First-principles data

| Crystal | Symmetry | Method | Remark | Maximum zone-center phonon frequency (no LO-TO splitting) [1/cm] |
|---|---|---|---|---|
| BeAg₂HfS₄ | I4̄2m | PET-MAD-S 1.6 (machine-learned potential) | without LO-TO splitting | 488 |
| Cu₃InO₆ | Cmmm | MACE-MPA-0 (machine-learned potential) | without LO-TO splitting | 515 |
| FeRh₂Al₃ | P4/mmm | HSE06 | without LO-TO splitting | 422 |
| V5W2Cr | I4/mmm | SevenNet-0 (machine-learned potential) | without LO-TO splitting | 240 |